Ruddlesden-Popper Ba3Hf2O7, (001) film at +2% biaxial strain, space group I4/mmm, the ideal Ruddlesden-Popper cell's axes a ≤ b
functional: r2SCAN+rVV10
remark: not checked against measurements; functionals give different space groups
cell parameter a: 4.244 Å
cell parameter along the b axis: 4.244 Å
c lattice parameter: 21.480 Å
V/f.u.: 193.42 Å^3
average bond angle at anions shared by neighboring octahedra: 178.9 °

antipolar orthorhombic (Pbca) ZrO2 with Gd on 6.25% of the cation sites, Ga on 6.25% of the cation sites and compensating vacancies on 3.12% of the O sites, stress-free, one quasi-random Zr28Gd2Ga2O62 cell
functional: DFT (PBEsol)
remark: not checked against measurements
E − E_Pca2_1: 2.4 meV per formula unit

aqueous scission of the silicon–oxygen bond in Si(OH)2F-OSiH3 (a molecular model for SiO2) by H3PO4 in the presence of H3O⁺, associative mechanism, 3 additional explicit waters, preformed etchant complex at 1 mol/L
functional: r2SCAN-D4/SMD//B3LYP-D4
remark: this method missed its lab check; the change with temperature is unreliable
log10 of the per-bond transition state theory rate in s⁻¹ at 80 °C with 1 M preformed etchant complex: 2.7
log10 of the per-bond transition state theory rate in s⁻¹ at 160 °C with 1 M preformed etchant complex: 2.6

adsorbate-free monoclinic HfO2(001) surface, ordered monolayer of the phosphonic acid C2H7O3P (R-PO(OH)2 → RPO3H* + H*, R = ethyl, H* on a surface anion), grafting density 2.53 molecules/nm², 2 per simulation cell
functional: BEEF-vdW on rev-vdW-DF2 geometries
remark: this kind of calculation missed its lab check; such changes were mostly too negative; protons moved, so the layer isn't quite the equation's product; includes a rearrangement of the surface
vacuum level shift ΔE_vac on coating, excluding band bending: -2.11 eV

gaseous Y(SiH3)Cl2, name: dichloro(silyl)yttrium
functional: binary-encounter-Bethe (BEB) theory on Hartree-Fock orbitals with an ωB97M-V threshold
remark: not checked against measurements; Hartree-Fock's electronic state may differ from DFT's
total electron impact ionisation cross-section at 10 eV: 0.243 Å²
total electron impact ionisation cross-section at 12 eV: 0.747 Å²
total electron impact ionisation cross-section at 15 eV: 2.93 Å²
total electron impact ionisation cross-section at 20 eV: 6.86 Å²
total electron impact ionisation cross-section at 30 eV: 11.5 Å²
total electron impact ionisation cross-section at 50 eV: 14.6 Å²

Bi2Nb3S6 (P63/mcm), structure optimized with r2SCAN
functional: r2SCAN + SOC + Boltzmann transport with a constant mean free path
remark: not checked against measurements
orbital magnetoresistance with the field perpendicular to the current (three-axis average, field × mean free path = 100 T nm): 4.4 %
orbital magnetoresistance with the field perpendicular to the current (three-axis average, field × mean free path = 1000 T nm): 86 %
longitudinal Lorentz-force magnetoresistance Δρ/ρ0 (three-axis mean, B × mean free path = 100 T nm): 0.17 %
longitudinal Lorentz-force magnetoresistance Δρ/ρ0 (three-axis mean, B × mean free path = 1000 T nm): 1.9 %

clean Si(001)-2×1, strained by +3.0% in its plane, reaction Si2H6(g) → SiH3* + SiH3* (dissociative adsorption; the two halves go to facing atoms of two dimer rows) at whichever two nearby dimer atoms give the lowest path (bare Si and bare Si), 2.51 nm² cell
functional: HSE06-D3(BJ)//r2SCAN+rVV10
remark: not checked against measurements; a bare dimer is flat rather than buckled in some state; its electronic state is in doubt; on this stretched face a flat dimer may be lower
precursor-state adsorption energy before reaction (negative = bound): -0.81 eV
E_rxn (product vs. separated reactants): -2.58 eV

methylated amorphous SiO2 (a model of SiOCH), with 2.8 Si-CH3 and 1.4 OH per nm², reaction MeSO3H → O3SMe* + H* (by O-H scission, opening one of the surface's Si-O bonds; MeSO3H = methanesulfonic acid), 1.45 nm² cell
functional: HSE06-D3(BJ)//r2SCAN+rVV10
remark: not checked against measurements; one patch of a glass that a learned potential made; the slab may have a lower form
ΔE_rxn (separated reactants → adsorbed products): 0.33 eV

gas-phase ion-pair formation e⁻ + W(OMe)2 → W(OMe)⁺ + OCH3⁻ + e⁻
functional: ωB97M-V//ωB97X-D3(BJ)
remark: not checked against measurements; a ground state's spin is unsure
reaction threshold energy from thermochemistry at 0 K: 10.89 eV

regular silicon-oxygen bond near the interface of amorphous La2O3 on amorphous SiO2, 2.7 Å into the amorphous SiO2 from interface 1, total charge 0, reaction: Si-O + a free H atom → Si• + H-O
functional: r2SCAN meta-GGA
remark: one path at one site in one model; an end point may not be fully relaxed; may include a change elsewhere in the stack; the path dips below its start; not checked against measurements
energy change of the reaction (products minus reactants): -0.19 eV

the reaction Rh(CH2CHCHCH2)Cp(g) + 2 HCHO(g) → Rh(s) + 9/2 C2H2(g) + 2 CO(g) + 3 H2(g)
functional: RPBE//rev-vdW-DF2
remark: this method missed its lab check, putting depositions too far uphill
reaction energy (electronic): 9.34 eV
reaction free energy ΔG(T = 200 °C, pi = 1 bar for each gas): 3.77 eV
reaction free energy ΔG(T = 300 °C, pi = 1 bar for each gas): 2.80 eV
reaction free energy ΔG(T = 400 °C, pi = 1 bar for each gas): 1.82 eV

clean TiN(100), reaction InMe3 → C3H8In* + H* (by C-H scission, with the H going to the surface's N; InMe3 = trimethylindium), lateral cell area: 1.16 nm²
functional: r2SCAN+rVV10
bond distance of the new H-N bond in the final state: 1.07 Å